crystal & case & theory & weight of I-centered 5p orbitals in the fragmented anion's excess-electron orbital [%] & root-mean-square radius of the orbital occupied by the excess electron in the dissociated anion [Å] \\
\hline
gaseous CH2FI & name: fluoroiodomethane & ωB97M-V//ωB97X-D3(BJ) & 97 & 1.6 \\